Computed values

amorphous HfO2 with 6.7 OH per nm², C atom (bonded to 2 H and 2 C; one of 2 alike) of intact adsorbed BuOH, coverage 0.84 per nm² / r²SCAN ΔSCF on r²SCAN+rVV10 geometries (remark: not checked against measurements; one small patch, and a learned potential made the glass) / core-level C 1s binding-energy shift (relative to C bonded to 2 H and 2 C in gaseous BuOH, a mean over 2 such atoms) -0.82 eV / initial-state part of the C 1s shift (relative to C bonded to 2 H and 2 C in gaseous BuOH, a mean over 2 such atoms) 0.37 eV / final-state (screening) part of the C 1s shift (relative to C bonded to 2 H and 2 C in gaseous BuOH, a mean over 2 such atoms) -1.19 eV